First-principles data

amorphous-phase InGaZnO4, Ga atom (bonded to 4 O at 1.80 to 1.88 Å) (the 2nd highest in coupling of 3 such), sample 3, generated by quenching, no defect introduced / r2SCAN (remark: such values missed their lab check; a learned potential made the glass) / ⁷¹Ga quadrupolar coupling constant C_Q: 16.5 MHz / EFG asymmetry parameter η: 0.85
amorphous-phase Ga2O3, Ga atom (bonded to 5 O; 3.63 Å from the defect) at an O vacancy (charge +2; the missing O was bonded to 2 Ga; nearest metals Ga at 2.4 Å, Ga at 2.7 Å, Ga at 3.0 Å, Ga at 3.3 Å and Ga at 3.5 Å) / r2SCAN (remark: such values missed their lab check; a learned potential made the glass; the sign means little, as η is near 1) / ⁷¹Ga quadrupolar coupling constant C_Q: -18.6 MHz / EFG asymmetry parameter η: 0.98
amorphous In-Ga-Zn-O (In:Ga:Zn = 1:2:1), Ga atom (bonded to 4 O; 3.97 Å from the defect) at interstitial H (charge +1; as a hydroxyl; nearest metals In at 2.7 Å, Ga at 2.9 Å, In at 2.9 Å, Ga at 3.2 Å and Ga at 3.3 Å) / r2SCAN (remark: such values missed their lab check; a learned potential made the glass; includes a lasting rearrangement of the glass; the sign means little, as η is near 1) / ⁷¹Ga quadrupolar coupling constant C_Q: 17.5 MHz / EFG asymmetry parameter η: 0.98
amorphous In-Ga-Zn oxide (In:Ga:Zn = 3:1:2), Ga atom (bonded to 4 O; 3.52 Å from the defect) at an O vacancy holding one H (charge +1; as H on metal; the missing O was bonded to 1 In and 3 Zn; nearest metals Zn at 2.0 Å, In at 2.1 Å, Zn at 2.4 Å, Zn at 2.5 Å and Zn at 3.4 Å) / HSE06 on r²SCAN geometries (remark: such values missed their lab check; a learned potential made the glass) / ⁷¹Ga quadrupolar coupling constant C_Q: 17.0 MHz
amorphous oxide of In and Ga in the atomic ratio 1:5, Ga atom (bonded to 4 O; 3.86 Å from the defect) at an O vacancy holding one H (charge -1; as H on metal; the missing O was bonded to 3 Ga; nearest metals Ga at 1.6 Å, In at 1.8 Å, Ga at 2.1 Å, Ga at 3.1 Å and Ga at 3.4 Å) / r2SCAN (remark: such values missed their lab check; a learned potential made the glass; metals trap two of the electrons, and in HSE06 such forms are almost never as stable as charge +1) / ⁷¹Ga quadrupolar coupling constant C_Q: 6.9 MHz / EFG asymmetry parameter η: 0.44
amorphous In-Ga-Zn oxide (In:Ga:Zn = 1:3:2), Ga atom (bonded to 4 O; 3.41 Å from the defect) at an O vacancy holding one H (charge -1; as H on metal; the missing O was bonded to 3 Ga; nearest metals Ga at 1.6 Å, Ga at 1.8 Å, Ga at 2.1 Å, Ga at 3.4 Å and Ga at 3.6 Å) / LAK on r²SCAN geometries (remark: such values missed their lab check; a learned potential made the glass; metals trap two of the electrons, and in HSE06 such forms are almost never as stable as charge +1) / ⁷¹Ga quadrupolar coupling constant C_Q: 32.4 MHz
amorphous oxide of In and Ga in the atomic ratio 1:2, Ga atom (bonded to 5 O; 3.49 Å from the defect) at an O vacancy (charge 0; the missing O was bonded to 1 In and 2 Ga; nearest metals Ga at 1.6 Å, Ga at 1.7 Å, In at 2.2 Å, In at 3.3 Å and Ga at 3.5 Å) / HSE06 on r²SCAN geometries (remark: such values missed their lab check; a learned potential made the glass) / ⁷¹Ga quadrupolar coupling constant C_Q: -10.3 MHz
amorphous In-Ga-Zn oxide (In:Ga:Zn = 5:1:3), Ga atom (bonded to 4 O; 2.88 Å from the defect) at an O vacancy holding two H (charge +2; as one H on metal and a hydroxyl; the missing O was bonded to 2 In and 1 Zn; nearest metals In at 2.0 Å, In at 2.1 Å, Zn at 2.3 Å, In at 3.2 Å and Zn at 3.3 Å) / r2SCAN (remark: such values missed their lab check; a learned potential made the glass) / ⁷¹Ga quadrupolar coupling constant C_Q: 17.7 MHz / EFG asymmetry parameter η: 0.80
amorphous oxide of In and Ga in the atomic ratio 1:1, Ga atom (bonded to 4 O and 1 H; to 5 O without the defect; 1.91 Å from the defect) at an O vacancy holding two H (charge 0; as two H on metals; the missing O was bonded to 1 In and 2 Ga; nearest metals Ga at 1.9 Å, Ga at 2.0 Å, In at 2.2 Å, In at 3.2 Å and Ga at 3.2 Å) / HSE06 on r²SCAN geometries (remark: such values missed their lab check; a learned potential made the glass) / ⁷¹Ga quadrupolar coupling constant C_Q: -21.5 MHz
amorphous In-Ga-Zn-O (In:Ga:Zn = 2:2:1), Ga atom (bonded to 5 O; 3.86 Å from the defect) at interstitial H (charge +1; as a hydroxyl; nearest metals Ga at 2.5 Å, In at 2.7 Å, Ga at 2.8 Å, Zn at 2.8 Å and In at 2.9 Å) / HSE06 on r²SCAN geometries (remark: such values missed their lab check; a learned potential made the glass) / ⁷¹Ga quadrupolar coupling constant C_Q: -4.2 MHz
amorphous In-Ga-Zn oxide (In:Ga:Zn = 3:1:1), Ga atom (bonded to 5 O; 3.74 Å from the defect) at interstitial H (charge -1; as H on metal; nearest metals In at 1.9 Å, In at 1.9 Å, Ga at 2.7 Å, Zn at 3.0 Å and Zn at 3.0 Å) / r2SCAN (remark: such values missed their lab check; a learned potential made the glass; usually not the lowest form at this charge; includes a lasting rearrangement of the glass) / ⁷¹Ga quadrupolar coupling constant C_Q: 15.3 MHz / EFG asymmetry parameter η: 0.15
amorphous In-Ga-Zn-O (In:Ga:Zn = 2:1:2), Ga atom (bonded to 4 O at 1.81 to 1.89 Å), sample 1, generated by quenching, no defect introduced / HSE06 on r²SCAN geometries (remark: such values missed their lab check; a learned potential made the glass) / ⁷¹Ga quadrupolar coupling constant C_Q: 12.9 MHz
amorphous Ga-Zn oxide (Ga:Zn = 5:1), Ga atom (bonded to 5 O at 1.81 to 2.10 Å), defect-free, quenched sample 2 / r2SCAN (remark: such values missed their lab check; a learned potential made the glass) / ⁷¹Ga quadrupolar coupling constant C_Q: -18.8 MHz / EFG asymmetry parameter η: 0.36
amorphous In-Ga-Zn-O (In:Ga:Zn = 2:1:1), Ga atom (bonded to 4 O; 3.68 Å from the defect) at an O vacancy (charge +2; the missing O was bonded to 2 In and 1 Ga; nearest metals In at 2.2 Å, Ga at 2.7 Å, Zn at 2.7 Å, In at 2.7 Å and Zn at 3.0 Å) / LAK on r²SCAN geometries (remark: such values missed their lab check; a learned potential made the glass) / ⁷¹Ga quadrupolar coupling constant C_Q: -20.3 MHz
amorphous In-Ga-Zn-O (In:Ga:Zn = 4:1:1), Ga atom (bonded to 5 O at 1.86 to 2.13 Å) (the higher in coupling of 2 such), sample 4, generated by quenching, no defect introduced / HSE06 on r²SCAN geometries (remark: such values missed their lab check; a learned potential made the glass; the sign means little, as η is near 1) / ⁷¹Ga quadrupolar coupling constant C_Q: 9.5 MHz
amorphous In-Ga-Zn-O (In:Ga:Zn = 1:1:2), Ga atom (bonded to 4 O; 3.74 Å from the defect) at interstitial H (charge -1; as H on metal; nearest metals Ga at 1.6 Å, Zn at 2.1 Å, Ga at 2.6 Å, Zn at 2.7 Å and Ga at 3.1 Å) / LAK on r²SCAN geometries (remark: such values missed their lab check; a learned potential made the glass; usually not the lowest form at this charge) / ⁷¹Ga quadrupolar coupling constant C_Q: 14.0 MHz
amorphous Ga-Zn oxide (Ga:Zn = 1:2), Ga atom (bonded to 4 O; 3.04 Å from the defect) at an O vacancy holding two H (charge +2; as one H on metal and a hydroxyl; the missing O was bonded to 2 Ga and 1 Zn; nearest metals Ga at 1.8 Å, Ga at 1.9 Å, Zn at 2.3 Å, Zn at 2.7 Å and Zn at 3.6 Å) / HSE06 on r²SCAN geometries (remark: such values missed their lab check; a learned potential made the glass) / ⁷¹Ga quadrupolar coupling constant C_Q: 12.4 MHz
amorphous In-Ga-Zn-O (In:Ga:Zn = 5:1:6), Ga atom (neighbours O at 1.83, 1.89 and 1.89 Å; H at 1.62 Å; nearest metal Zn at 3.13 Å; 1.62 Å from the defect) at an O vacancy holding one H (charge -1; as H on metal; the missing O was bonded to 1 In, 1 Ga and 1 Zn; nearest metals Ga at 1.8 Å, Zn at 2.1 Å, In at 2.7 Å, In at 3.0 Å and Zn at 3.0 Å) / LAK on r²SCAN geometries (remark: such values missed their lab check; a learned potential made the glass; it may ionize in a larger cell; metals trap two of the electrons, and in HSE06 such forms are almost never as stable as charge +1; includes a lasting rearrangement of the glass; the sign means little, as η is near 1) / ⁷¹Ga quadrupolar coupling constant C_Q: 17.7 MHz / EFG asymmetry parameter η: 0.99
amorphous oxide of In and Ga in the atomic ratio 2:1, Ga atom (bonded to 4 O; 3.61 Å from the defect) at an O vacancy (charge 0; the missing O was bonded to 1 In and 2 Ga; nearest metals In at 1.7 Å, Ga at 1.8 Å, Ga at 2.5 Å, Ga at 3.3 Å and In at 3.4 Å) / LAK on r²SCAN geometries (remark: such values missed their lab check; a learned potential made the glass; includes a lasting rearrangement of the glass; the sign means little, as η is near 1) / ⁷¹Ga quadrupolar coupling constant C_Q: -16.3 MHz